Computed values

| formula | space group | system | method | remark | result |
|---|---|---|---|---|---|
| TiFe₂Al₅ | #139 | - | r2SCAN+rVV10 | doubtful: it includes the strain energy of another functional's geometry | E_f -0.3 eV per atom |
| 9R Li(0001) surface | #166 | 7.4-Å-thick slab | GGA-PBEsol | - | average DOS within approximately ±0.2 eV of the Fermi level 0.534 states/eV per atom |
| Pt₃TeS₅ | #8 | 2D form, 2 ML | OFR2 | - | calculated Eg 0.6 eV |
| MgSc3Fe2 | P4/mmm | - | r²SCAN | doubtful: a missing or small moment may come from starting with too little spin, or none | E_f 0.1 eV per atom |
| Ni2AgAl3 | P4/mmm | (110) surface, 6.1 Å film | r²SCAN | - | average nearest-neighbor distance ⟨dNN⟩ 2.496 Å; height difference between the highest and lowest nuclei in the film 4.262 Å; shortest interatomic distance 2.372 Å |
| Hf₉Ti₃Ga₄N₂ | #107 | - | PET-OMAD-S (machine-learned potential) | - | E_f -0.7 eV per atom |
| Ca₂BiO₄ | #227 | neutral Bi vacancy, relative to the pure elements, supercell of 56 atoms | r²SCAN | doubtful | ΔEf 6.4 eV |
| Ti3MoC3 | Cmcm | (001) surface, 6.4 Å film | HSE12s | - | calculated Eg 0.0 eV |
| TiIr2Ga | I4/mmm | (100) surface, 4.1 Å film | BLYP | doubtful: it includes the strain energy of another functional's geometry | surface energy σ 1.4 J m-2 |
| CaSn₂ | #166 | In substitutional on Sn (6-fold site), 25% In substitution | r2SCAN+SOC | - | average DOS within approximately ±0.4 eV of the Fermi level 0.352 states/eV per atom |
| MgRh₂Pt | #123 | neutral Pt vacancy, relative to the pure elements, supercell of 32 atoms | rMS-RPBEl | doubtful: it includes the strain energy of another functional's geometry | ΔEf 2.7 eV |
| LiReO3 | R3c | (11-20) surface, 10.1 Å film | GGA-PBEsol | - | surface energy σ 1.3 J m-2 |